Computed values

At the r²SCAN on HSE06 geometries level, N on O's site next to interstitial H in α-Al2O3 (R-3c) (charge -1, spin 1/2, about C1 symmetry, nucleus: O with 4 Al at 1.83 to 2.00 Å and 1 H at 2.02 Å, 2.02 Å from the atom with the most spin) (remark: this charge is never the stable one) shows a quadrupole coupling eQVzz/h of ¹⁷O of 1.84 MHz and a net spin on the atom (in its Voronoi cell) of 0.056 electrons.
At the ωB97M-V/SMD//B3LYP-D4 with no outer waters level, aqueous-phase [Zn(CH$_2$N$_5$)$_2$(H$_2$O)$_4$] (octahedral, singlet, ligand bound by 2 ring N; ligand, in any protonation state: 5-aminotetrazolate) shows an intrinsic atomic orbital charge on Zn of 1.54 e, a mean intrinsic atomic orbital charge per 5-aminotetrazolate ligand of -0.81 e, a mean intrinsic atomic orbital charge per water ligand of 0.02 e and an intrinsic atomic orbital charge on the most positive H of 0.427 e.
According to transition-state theory on rev-vdW-DF2//r²SCAN+rVV10, the reaction MoOF3* + H2 → MoHOF2* + HF on surface product of MoOF$_4$ + N-H* → N-MoOF$_3$* + HF on a-Si$_3$N$_4$ with 4.3 NH$_2$ and 4.3 NH sites per square nanometer (surface cell area 1.16 nm², p = 10 Pa) (remark: not checked against measurements; its edge-sharing tetrahedra may be unusually reactive; one patch of a glass that a learned potential made; the slab has a lower form; with estimated vibrations) has a Arrhenius activation energy of desorption of the gaseous product (250 °C) of 0.44 eV and a log10 of the rate constant of desorption of the gaseous product in s⁻¹ (250 °C) of 11.9.
At the transition-state theory on ωB97M-V//r²SCAN+rVV10 with a CCSD(T) cluster correction level, the reaction O-SiCl3* + NH3 → O-SiCl2(NH2)* + HCl (co-reactant's ligand exchange; following O-H* + SiCl4 → O-SiCl3* + HCl; the grafted Si is bonded to one O of the surface) on α-cristobalite SiO$_2$(101) surface with a single-silanol density of 4.9 nm⁻² (slab model with a 1.63 nm² lateral cell) (remark: r2SCAN+rVV10 missed its lab check on barriers; the products lie above the transition state) shows a log10 of the rate constant of crossing the barrier in s⁻¹ (from the adsorbed state, 300 °C) of 8.3 and a log10 of the rate constant of crossing the barrier in s⁻¹ (from the adsorbed state, 400 °C) of 9.0.
At the RPBE//r²SCAN+rVV10 level, the reaction N-AlEt2* + NH3 + NH3 → N-AlEt(NH2)* + C2H6 + NH3 (co-reactant's ligand exchange; following N-H* + AlEt3 → N-AlEt2* + C2H6; the grafted Al is bonded to one N and one NH2 of the surface) on AlN (10-10) surface, NH$_2$:Al = 1:1 and H:N = 1:1 in the top layer, NH$_2$ on Al and H on N (slab model with a 0.93 nm² lateral cell) (remark: r2SCAN+rVV10 missed its lab check on barriers; a higher saddle may lie on the way; a lower path may exist) shows an activation barrier (from the adsorbed state) of 1.30 eV, a transition-state energy (relative to the separated reactants) of 1.27 eV and a reverse barrier (from the adsorbed products) of 2.37 eV.
According to r²SCAN ΔSCF, a Zn atom (neighbours O at 1.92, 1.98, 2.15, 2.22 and 2.30 Å; nearest metal Ga at 2.80 Å; 3.67 Å from the defect) at interstitial H (charge +1; as a hydroxyl; nearest metals Zn at 2.4 Å, Ga at 2.4 Å, Ga at 2.5 Å, Ga at 2.5 Å and Zn at 2.6 Å) in amorphous 1:3:6 indium-gallium-zinc oxide (remark: not checked against measurements; a learned potential made the glass; includes a lasting rearrangement of the glass; without the cell's charged background, about 0.2 eV higher per unit of positive charge) has a core-level Zn 2p binding-energy shift (relative to its element's mean in the defect-free film) of -0.25 eV.
At the transition-state theory on r²SCAN+rVV10 level, the reaction HfCp(NMe2)3 → Hf(C5H5)(NMe2)2* + NMe2* (HfCp(NMe2)3 = (cyclopentadienyl)tris(dimethylamido)hafnium) at a full inhibitor layer of pyrrole (bound by pyrrole → C4H4N* + ½ H2; 4.0 per nm²), less one molecule per cell, on clean (111) surface of copper (surface cell area 1.48 nm², p = 10 Pa) (remark: not checked against measurements; a surface atom is drawn up, over an unknown barrier; from a constrained structure, not a true saddle; the inhibitors move aside, over an unknown barrier; the product can fall back, so it assumes a further step that takes 1 s; with estimated vibrations) shows a log10 of the net rate per site in s⁻¹, ignoring competing reactions (150 °C) of -16.8, a log10 of the net rate per site in s⁻¹, ignoring competing reactions (250 °C) of -16.9 and a log10 of the net rate per site in s⁻¹, ignoring competing reactions (350 °C) of -16.9.
At the DFT (LDA) level, polar orthorhombic (Pca21) Hf0.5Zr0.5O2 with Al on 6.25% of the cation sites and compensating vacancies on 1.56% of the O sites ((001) film at 0% biaxial strain, one quasi-random Hf15Zr15Al2O63 cell, uniform polarization reversal with the polar and spacer layers swapping roles) (remark: not checked against measurements) shows an energy of the reversed state relative to the start, with the dopants left in place of 24.9 meV per formula unit and a spontaneous polarization (half the charge switched along c) of 45.6 μC/cm².